DFT results

We ran r2SCAN ΔSCF on r2SCAN+rVV10 geometries on bare monoclinic HfO2(-111) (remark: its lab check passed, but had no case like this; its calibration, in a metal, may not carry over) and found that its Hf 4f7/2 binding energy (interior line, about 4 Å deep, referenced to the vacuum level, calibrated to one measured line) is 21.57 eV.
When a Hf atom (bonded to 4 Cl, and to F of the surface) of intact adsorbed HfCl4 on α-cristobalite SiO2(101) surface with 4.9 F atoms per nm² (surface coverage 0.61 nm⁻²) is calculated with HSE06 ΔSCF on r2SCAN+rVV10 geometries (remark: its lab check passed, but had no case like this; its calibration, in a metal, may not carry over; less sure for a transition metal in a compound), the Hf 4f7/2 XPS peak position on a binding-energy scale zeroed at the adsorbate-free surface's vacuum level and calibrated with one measured line is 23.68 eV.